| Crystal | Space group | Case | Theory | Result |
|---|---|---|---|---|
| Zn2Au | I4/mmm, no. 139 | +2.25% axial strain along [110] at fixed cross-section | vdW-DF-cx | average DOS within approximately ±0.2 eV of the Fermi level 0.242 states/eV per atom; average v_F 12.08 10⁵ m/s |
| Nb5Zr | P2/m, no. 10 | +1.5% axial strain along [010] at fixed cross-section | r²SCAN | average DOS within approximately ±0.2 eV of the Fermi level 1.424 states/eV per atom |
| Nb3Ta2P5 | C2/m, no. 12 | - | DFT-LDA | average DOS within approximately ±0.2 eV of the Fermi level 0.639 states/eV per atom |
| MoTa2 | P-3m1 | on the lattice of NbTa2 | DFT-LDA | average DOS within approximately ±0.2 eV of the Fermi level 1.004 states/eV per atom |
| B2 AgMg | Pm-3m, no. 221 | under 12 GPa | r2SCAN+rVV10 | average DOS within approximately ±0.2 eV of the Fermi level 0.245 states/eV per atom; average v_F 13.61 10⁵ m/s; direction-averaged Drude plasma frequency 9.041 eV; product of resistivity and electron mean free path, averaged over directions 8.608 10⁻¹⁶ Ω m² |
| RuCoNiAl6 | P3m1 | - | SCAN | average DOS within approximately ±0.2 eV of the Fermi level 0.486 states/eV per atom |
| NbRuN2 | I41/amd, no. 141 | keeping the TiNbN2 lattice | DFT-LDA | average DOS within approximately ±0.2 eV of the Fermi level 0.612 states/eV per atom |
| PbAl4 | R-3m | - | GGA-PBE | average DOS within approximately ±0.2 eV of the Fermi level 0.433 states/eV per atom |